We ran DFT-r2SCAN on Cl segregated to the (21-31) twin boundary of hcp Ru (substituting on the most compressed Ru site, one solute atom per 0.93 nm²) (remark: this method missed its lab check) and found that its energy of the segregated solute minus that of the solute on a substitutional site in bulk Ru is -0.43 eV.